1. C26H8Br2F14N2O4 in P-1, No. 2: optB88-vdW (remark: doubtful: it includes the strain energy of another functional's geometry) heat of formation -0.71 eV per atom
2. Zn2Pb2GeO8 in C2/m, No. 12: MACE-MPA-0+D3(BJ) (machine-learned potential) heat of formation -1.30 eV per atom
3. NaLaSi2O6 in P4/mmm: r2SCAN heat of formation -2.98 eV per atom
4. BaCaSnO4 in Cmc21, No. 36: SevenNet-0 (machine-learned potential) heat of formation -2.36 eV per atom
5. Ga2Al3O8 in C2/m, No. 12: r2SCAN heat of formation -2.66 eV per atom
6. Cs2HgTe2 in C2/m: PBEsol heat of formation -0.74 eV per atom
7. Fe3Mn2PdNi6 in Pmm2, No. 25: HSE06 (remark: doubtful: the cell isn't fully relaxed) heat of formation -0.17 eV per atom
8. InAl3N2P2 in Cmm2, No. 35: LDA (remark: doubtful: it includes the strain energy of another functional's geometry) heat of formation -0.65 eV per atom
9. Mg2PbZnSe4 in Pm, No. 6: PET-OMAD-S (machine-learned potential) heat of formation -0.80 eV per atom
10. Ca2AgBiSe4 in P2/m, No. 10: LDA heat of formation -1.09 eV per atom
11. MoFeIrSn in R3m, No. 160: PBEsol heat of formation 0.13 eV per atom
12. La4NiPdN4 in Cmmm, No. 65: SevenNet-0 (machine-learned potential) heat of formation -1.06 eV per atom
13. Ru4Ag2CuNi5 in Cm, No. 8, Cm-ordered, unlike-pair fraction 33%: PBEsol heat of formation 0.40 eV per atom
14. TaNbPtCo3 in R3m, No. 160: LDA (remark: doubtful: it includes the strain energy of another functional's geometry) heat of formation -0.29 eV per atom
15. Rh3Zn2In in P4/mmm, No. 123: r2SCAN heat of formation -0.47 eV per atom
16. Sr2ScAuO6 in Fm-3m: HSE06 heat of formation -2.11 eV per atom